First-principles data

compound & symmetry & functional & ΔE$_{g}$(300 K) at fixed lattice parameters [meV] & signed zero-point correction to the bandgap without lattice expansion [meV] \\
\hline
BeNH & P4/nmm & PBEsol's harmonic phonons & -339 & -306 \\